Simulation summary

At the CCSD(T)//ωB97X-D3(BJ) level, gaseous Mn(CO)3 (name: tricarbonylmanganese) (remark: a large triples correction; spin-contaminated) shows an adiabatic ionisation energy of 6.55 eV.
According to r2SCAN-D4//ωB97X-D3(BJ), gaseous GaMe2(nPr) (name: dimethyl(propyl)gallium) (remark: not checked against measurements) has an adiabatic ionisation energy of 7.79 eV.
According to B2GP-PLYP-D3(BJ)//ωB97X-D3(BJ), gaseous GeFBr3 (name: tribromofluorogermane) (remark: not checked against measurements) has an adiabatic ionisation energy of 10.62 eV, an EA (vertical) of 0.96 eV, an adiabatic EA of 2.14 eV and a vertical detachment energy of the anion of 3.37 eV.
According to ωB97M-V//ωB97X-D3(BJ), gaseous BHF2 (name: difluoroborane) (remark: not checked against measurements; DFT may falsely share the charge between the ion's pieces) has an adiabatic ionization energy (the cation is much stretched) of 12.93 eV.
At the B2GP-PLYP-D3(BJ)//ωB97X-D3(BJ) level, gaseous PtCl (name: platinum monochloride) (remark: not checked against measurements; includes a large, rough spin-orbit shift) shows an adiabatic ionisation energy of 9.54 eV, an EA (vertical) of 2.37 eV, an adiabatic EA of 2.37 eV and a vertical detachment energy of the anion of 2.38 eV.
According to r2SCAN-D4//ωB97X-D3(BJ), gaseous SnCl4(py) (name: tetrachloro(pyridine)tin) (remark: not checked against measurements; DFT may falsely share the charge between the ion's pieces) has an adiabatic IE to a weakly bound cationic complex of fragments of 9.07 eV.
According to r2SCAN-D4//ωB97X-D3(BJ), gaseous SiH2BrI (name: bromoiodosilane) has an adiabatic ionisation energy of 9.53 eV.
According to PBE0-D3(BJ)//ωB97X-D3(BJ), gaseous ClO (name: chlorine monoxide) has an adiabatic ionisation energy of 10.79 eV.
According to ωB97M-V//ωB97X-D3(BJ), gaseous YCl3(C2H4) (name: trichloro(ethylene)yttrium) (remark: not checked against measurements; DFT may falsely share the charge between the ion's pieces) has an adiabatic IE to a weakly bound cationic complex of fragments of 10.02 eV.
According to ωB97M-V//ωB97X-D3(BJ), gaseous MnMe (name: methylmanganese) (remark: not checked against measurements; a ground state's spin is unsure) has an adiabatic ionisation energy of 6.59 eV, an EA (vertical) of 0.96 eV and an adiabatic EA of 0.99 eV.
According to B2GP-PLYP-D3(BJ)//ωB97X-D3(BJ), gaseous GeBr4 (name: germanium tetrabromide) (remark: not checked against measurements) has an adiabatic ionisation energy of 10.25 eV, an EA (vertical) of 1.25 eV, an adiabatic EA of 2.20 eV and a vertical detachment energy of the anion of 3.31 eV.
At the ωB97M-V//ωB97X-D3(BJ) level, gaseous CoF2Cl (name: chlorodifluorocobalt) (remark: not checked against measurements; a ground state's spin is unsure) shows an adiabatic ionisation energy of 11.90 eV.
According to PBE0-D3(BJ)//ωB97X-D3(BJ), gaseous [GaF3]2 (name: gallium trifluoride dimer) (remark: not checked against measurements) has an adiabatic ionisation energy of 13.01 eV, an EA (vertical) of 1.15 eV, an adiabatic EA with rearrangement of the anion of 2.40 eV and an anion VDE (rearranged anion structure) of 5.20 eV.
At the ωB97M-V//ωB97X-D3(BJ) level, gaseous HfCp (name: (cyclopentadienyl)hafnium) (remark: not checked against measurements; a ground state's spin is unsure; spin-contaminated) shows an adiabatic ionisation energy of 5.97 eV.
At the ωB97M-V//ωB97X-D3(BJ) level, gaseous In(SiMe3) (name: (trimethylsilyl)indium) (remark: not checked against measurements) shows an adiabatic ionisation energy of 6.32 eV.
According to r2SCAN-D4//ωB97X-D3(BJ), gaseous GaCl(NMe2)2 (name: chlorobis(dimethylamido)gallium) (remark: not checked against measurements) has an adiabatic ionisation energy of 7.47 eV, an adiabatic EA of 0.78 eV and a vertical detachment energy of the anion of 1.91 eV.
According to B2GP-PLYP-D3(BJ)//ωB97X-D3(BJ), gaseous Zn(CF3)2 (name: bis(trifluoromethyl)zinc) (remark: not checked against measurements) has an adiabatic ionisation energy of 10.36 eV, an adiabatic EA of 1.00 eV and a vertical detachment energy of the anion of 2.20 eV.
At the PBE0-D3(BJ)//ωB97X-D3(BJ) level, gaseous GeH3(SiH3) (name: (silyl)germane) (remark: not checked against measurements) shows an adiabatic ionisation energy of 9.33 eV.
At the ωB97M-V//ωB97X-D3(BJ) level, gaseous ZnEt2 (name: diethylzinc (DEZ)) (remark: not checked against measurements) shows an adiabatic ionisation energy of 8.19 eV.
At the r2SCAN-D4//ωB97X-D3(BJ) level, gaseous SF5Br (name: bromopentafluorosulfur) shows an adiabatic ionisation energy of 10.93 eV.
According to ωB97M-V//ωB97X-D3(BJ), gaseous InCl(NSi2H6) (name: chloro(disilylamido)indium) (remark: not checked against measurements) has an adiabatic ionisation energy of 7.38 eV.
At the B2GP-PLYP-D3(BJ)//ωB97X-D3(BJ) level, gaseous BClI2 (name: chlorodiiodoborane) (remark: not checked against measurements) shows a first adiabatic ionization energy (cation relaxes to a rearranged structure) of 9.28 eV, an EA (vertical) of 0.55 eV, an adiabatic EA of 1.03 eV and a vertical detachment energy of the anion of 1.89 eV.
At the CCSD(T)//ωB97X-D3(BJ) level, gaseous GaF2(NH2) (name: amidodifluorogallium) (remark: not checked against measurements) shows an adiabatic ionisation energy of 10.36 eV, an adiabatic EA of 0.91 eV and a vertical detachment energy of the anion of 2.06 eV.
At the B2GP-PLYP-D3(BJ)//ωB97X-D3(BJ) level, gaseous NiH(dmap) (name: (1-dimethylamino-2-propoxo)hydridonickel) (remark: not checked against measurements; spin-contaminated) shows an adiabatic ionisation energy of 8.21 eV.